Computed values

## Nb-Mo-Pd compound Nb6MoPd (I4/mmm), -1.5% biaxial strain parallel to (110)
r²SCAN results
lattice strain Δd/d0 of the (110) planes: 1.687 %